Calculated properties

[RPBE on rescaled r²SCAN geometries] Ir [Fm-3m, no. 225], isolated 0.67 nm thick (111) slab, 3 layers of atoms, upper face decorated with ordered chlorine adatoms at an areal density of 7.8 nm⁻² (remark: this method missed its lab check on elements' work functions): average work function of the top and bottom surfaces = 5.38 eV
[rev-vdW-DF2] CH3O-covered Mo/Si-terminated tetragonal MoSi2(110), lateral cell area: 1.25 nm²: work function for an areal density of 0.8 adsorbates per nm² = 4.14 eV, Bader net charge per adsorbed species (mean) at 0.8/nm² = -0.79 e, work function for an areal density of 2.4 adsorbates per nm² = 3.70 eV, Bader net charge per adsorbed species (mean) at 2.4/nm² = -0.80 e, work function for an areal density of 4.0 adsorbates per nm² = 3.61 eV, Bader net charge per adsorbed species (mean) at 4.0/nm² = -0.68 e
[PBEsol on rescaled r²SCAN geometries] AlRh [Pm-3m, no. 221], isolated 0.63 nm thick (110) slab, 3 layers of atoms, upper face decorated with ordered oxygen adatoms at an areal density of 8 nm⁻² (remark: this method missed its lab check on elements' work functions): average work function of the top and bottom surfaces = 5.39 eV
[r²SCAN] AlNi [Pm-3m, no. 221], isolated 0.43 nm thick (100) slab, 3-layer slab, Al-terminated on both sides (remark: this method missed its lab check on elements' work functions): work function = 4.13 eV
[RPBE//r²SCAN+rVV10] initially unpassivated ruthenium (0001) surface with hydrogen adsorbed to an areal density of 7.9 atoms/nm², A = 0.76 nm² per surface cell (remark: r2SCAN+rVV10 missed its lab check on level shifts): work function = 4.87 eV, work function change relative to the unmodified surface = 0.07 eV
[rev-vdW-DF2] Br/Mo(321) adlayer system with atomic Br, lateral cell area: 1.11 nm² (remark: a forced packing, past saturation): work function for an areal density of 12.6 adsorbates per nm² = 5.53 eV, Bader net charge per adsorbed species (mean) at 12.6/nm² = -0.41 e
[rev-vdW-DF2] CH3 adsorbed on Co/Si-terminated CoSi(100), lateral cell area: 1.17 nm² (remark: the surface itself rearranges; lies above a mixture of thinner and denser layers in rev-vdW-DF2): work function for an areal density of 12.8 adsorbates per nm² = 4.17 eV, Bader net charge per adsorbed species (mean) at 12.8/nm² = -0.45 e
[rev-vdW-DF2] C adlayer on γ-TiAl (110), Al termination, lateral cell area: 1.37 nm² (remark: the surface itself rearranges; at best metastable in rev-vdW-DF2; lies above a mixture of thinner and denser layers in rev-vdW-DF2): work function for an areal density of 8.8 adsorbates per nm² = 4.41 eV